Computed values

When the β-Ga₂O₃/β-In₀.₂₅Al₀.₇₅GaO₃ heterojunction, coherently strained to (2̄01)-oriented β-Ga₂O₃ is calculated with a dielectric-dependent hybrid + SOC (remark: this method failed a lab check: barrier for holes), the E_v(first layer) - E_v(second layer) is -0.0667 eV.
We ran r2SCAN+rVV10 on tetragonal Ba₃In₂O₆(001) with a cubic LaMg₂(100) overlayer and found that its shortest interatomic distance across the interface is 1.90 angstrom and its interface dipole Δ is 0.749 eV.
When hexagonal aluminum nitride (112̄0) with an orthorhombic Ca₃VN₃(100) overlayer is calculated with r2SCAN+rVV10, the ideal work of separation (W_sep) is 1.80 J/m², the shortest interatomic distance across the interface is 1.94 angstrom and the interface dipole Δ is -2.62 eV.
We ran r2SCAN+rVV10 on L10 platinum manganese (101) with a hexagonal zirconium(0001) overlayer and found that its ideal work of separation (W_sep) is 3.93 J/m², its shortest interatomic distance across the interface is 2.64 angstrom and its work function of the film minus that of the substrate is -0.593 eV.
We ran r2SCAN+rVV10 on orthorhombic platinum silicide (011) with a hexagonal molybdenum monocarbide (101̄0) overlayer, lattice match 2 and found that its ideal work of separation (W_sep) is 2.61 J/m², its shortest interatomic distance across the interface is 1.85 angstrom and its work function of the film minus that of the substrate is 0.587 eV.
We ran r2SCAN+rVV10 with HSE06 band edges on R-3c Al2O3(0001) on P63/mmc MoTe2(0001) and found that its E_v(film) - E_v(substrate) is -1.89 eV and its E_c(film) - E_c(substrate) is 5.10 eV.
When I-42m Cu2ZnGeS4(001) on P2/c YTaO4(001) is calculated with r2SCAN+rVV10, the ideal work of separation (W_sep) is 0.818 J/m², the shortest interatomic distance across the interface is 2.11 angstrom and the interface dipole Δ is 0.205 eV.
When indium phosphide (001) with a chromium overlayer is calculated with DFT-r2SCAN, the interface energy E_int is 0.913 J/m².
We ran r2SCAN+rVV10 on tetragonal zinc phosphide (001) with a tetragonal barium titanate (100) overlayer and found that its ideal work of separation (W_sep) is 0.953 J/m², its shortest interatomic distance across the interface is 1.94 angstrom and its interface dipole Δ is -2.32 eV.
We ran DFT-r2SCAN on InGaAs₂(110) with a tungsten digermanide overlayer and found that its interface energy E_int is 1.33 J/m².
We ran r2SCAN+rVV10 on hexagonal aluminum nitride (101̄0) with a 6H silicon carbide (101̄0) overlayer and found that its ideal work of separation (W_sep) is 4.45 J/m², its shortest interatomic distance across the interface is 1.76 angstrom and its interface dipole Δ is 1.85 eV.
We ran r2SCAN+rVV10 on Fm-3m VN(100) on P-3m1 MgAl2C2(10-11), fit 3 (remark: this method failed a lab check: work of separation) and found that its ideal work of separation (W_sep) is 1.46 J/m².